Task: estimate the r2SCAN+rVV10 result for the reaction O-H* + Hf(MeCp)2Me(OMe) → O-Hf(MeCp)2Me* + MeOH (Hf(MeCp)2Me(OMe) = methoxo(methyl)bis(methylcyclopentadienyl)hafnium) at a full inhibitor layer of acetic acid (bound by AcOH + OH* → C2H3O2* + H2O; 3.4 per nm²), less one molecule per cell, on OH-terminated amorphous SiO₂ (4.1 OH nm⁻²) (1.45 nm² surface unit cell) (remark: not checked against measurements; one patch of a glass that a learned potential made; the slab has a lower form).
Answer: transition-state energy relative to the separated reactants -0.12 eV, activation barrier from the adsorbed state 0.95 eV, increase in TS energy caused by the inhibitor, relative to the uninhibited surface, each at its best site 0.69 eV, reaction energy with the products still adsorbed, referenced to the separated reactants -0.37 eV and ΔE_rxn (separated reactants → separated products) -0.46 eV